Compound  Case  Theory  Remark  Number of broken back bonds in the cell
I adsorbed on clean Rh(100), coverage 7.0 nm⁻²  1.15 nm^2 surface supercell  r²SCAN+rVV10  its electronic state is in doubt; r2SCAN+rVV10's magnetism here may be an artefact  0